Calculations on the reaction Mo(CO)5* + H2 → Mo(CO)4(H2)* + CO on amorphous HfO2 substrate (OH coverage 6.7 nm⁻²) on which Mo(CO)6 has reacted to give surface-bound Mo(CO)5 and free CO (surface cell area 1.19 nm²) with r²SCAN+rVV10 (remark: not checked against measurements; one patch of a glass that a learned potential made) yield a reaction energy from the separated reactants to the adsorbed products of 0.65 eV, a reaction energy to the fully separated products, referenced to the separated reactants of 1.03 eV and a desorption energy of the gaseous by-product of 0.38 eV.